Calculated properties

Task: estimate the r²SCAN result for Al2LiNaTe4 (I-4).
Answer: modulus of rigidity (G) 10 GPa and modulus of elasticity in tension 27 GPa

Task: estimate the r²SCAN result for Nd3Pt3Y4 (P6_3mc) (remark: 4f moments left out).
Answer: largest site-resolved magnetic moment 0.16 μ_B, volume magnetization μ0M 0.11 T, abs((N_↑ − N_↓)/(N_↑ + N_↓)) at EF 15 % and energy gain of the FM state over the most stable alternative spin configuration 16 meV per magnetic atom

Q: What does r²SCAN give for the (0001) surface of Ta6Au2C3 (R-3m)?
A: The adsorption energy of the undissociated H2O molecule with the r²SCAN meta-GGA is -0.25 eV.

Q: What does r²SCAN give for Co3Ni2Y (P6/mmm)?
A: The theoretical band gap Eg is 0.00 eV.

Q: What does r2SCAN+rVV10 give for CuRbSe (Pnma)?
A: The cell volume per atom is 31.8 Å3/atom.

Task: estimate the r²SCAN result for Cu3Nd4Sb8 (P-42m).
Answer: modulus of rigidity (G) 34 GPa and modulus of elasticity in tension 87 GPa

Task: estimate the r2SCAN+U result for the (110) surface plane of O6TcTi2 (P4_2/mnm) (on: cation) (remark: with the H2O split).
Answer: E_ads(H2O) on a metal or metalloid ion -1.84 eV and adsorption energy difference (CO minus H2O) at a metal or metalloid cation site 0.50 eV

Task: estimate the r²SCAN result for TeO2 (tellurium(IV) oxide) (Ia-3).
Answer: formation energy -0.99 eV per atom
In experiments on TeO2 (P41212), the formation enthalpy is -323.6 kJ/mol (298 K).

Task: estimate the r2SCAN+U result for Cs3GaNb4O24W4 (P1).
Answer: formation energy -2.55 eV per atom

Task: estimate the r²SCAN result for La7Au3 (P63mc) (remark: the magnetic order is undecided).
Answer: magnetization M 0.07 μ_B/atom

Q: What does r²SCAN give for NbNi12Ta3 (P4/mmm)?
A: The modulus of rigidity (G) is 103 GPa and the modulus of elasticity in tension is 271 GPa.

Q: What does r²SCAN give for SnV16S24 (P-31m)?
A: The formation energy is -1.15 eV per atom.

Task: estimate the r²SCAN result for the helium interstitial (He(i)) in AlHPd3 (P4/mbm).
Answer: interstitial helium binding energy -3.03 eV, effective volume of one added helium atom 8.6 Å^3 and net cell magnetic moment change ΔM for one added He atom 0.00 μ_B

Task: estimate the rev-vdW-DF2 result for BiSn5Se6 (P21/m).
Answer: cell volume per atom 27.2 Å3/atom

Q: What does r²SCAN give for Mg4NbRh4Zn (Cmmm)?
A: The magnetization M is 0.00 μ_B/atom.

Q: What does r²SCAN give for Sc2Hf5NbN8 (I4/mmm)?
A: The cell volume per atom is 11.4 Å3/atom.